Simulation summary

According to rev-vdW-DF2, the band of the Si-N stretch of NH bonded to C and Si (mixed with the rock of SiH2 bonded to N and O; one mode per cell) at the reacting site before the step O-H* + O-SiH2(NHtBu)* → (O)2SiH2* + tBuNH2 (earlier: SiH2(NHtBu)2 binds at O-H and loses NHtBu as tBuNH2) on OH-terminated amorphous InGaZnO4 (6.9 OH nm⁻²) (1.2 nm² cell) (remark: such values missed their lab check in r2SCAN+rVV10; one small patch, and a learned potential made the glass) has an ω_harm of 597 cm-1.
At the HSE06 ΔSCF on r2SCAN geometries level, an O atom (neighbours Ga at 1.94 Å (which has 4 O), Zn at 2.00 Å (5 O), Zn at 2.03 Å (4 O), In at 2.17 Å (5 O); 2.52 Å from the defect) at an O vacancy (charge +2; the missing O was bonded to 1 In, 1 Ga and 2 Zn; nearest metals Ga at 2.2 Å, Zn at 2.2 Å, Zn at 2.3 Å, In at 2.5 Å and Zn at 2.9 Å) in amorphous In-Ga-Zn oxide (In:Ga:Zn = 1:3:6) (remark: not checked against measurements; a learned potential made the glass; without the cell's charged background, about 0.2 eV higher per unit of positive charge) shows an O 1s BE shift vs. mean O BE of the defect-free film of 0.91 eV.
According to DD-PBE0 on HSE06 geometries, silver substituting for zirconium (Ag_Zr) in monoclinic zirconium(IV) oxide (charge +2, spin 1/2, about C1 symmetry, nucleus: O with 4 Zr at 2.16 to 2.28 Å, 2.54 Å from the atom with the most spin) (remark: a lower, rearranged state exists) has an isotropic ¹⁷O HFCC of -6.22 MHz, a ¹⁷O anisotropic HFCC A_aniso (A∥ = A_iso + 2A_aniso) of -5.31 MHz, an electric quadrupole interaction constant eQV_zz/h of O-17 of -0.61 MHz and a spin density integrated over the atom's Voronoi cell of 0.028 electrons.
According to RPBE//rev-vdW-DF2, the reaction O2* → 2 O* on Ir(111) precovered with 7.8 Cl per nm² (1.03 nm² cell) (remark: not checked against measurements; the layer rearranges into a higher form than its reference, and a lower one may exist; the search may have missed a lower arrangement of the layer) has a reaction energy with each species adsorbed separately of -0.89 eV.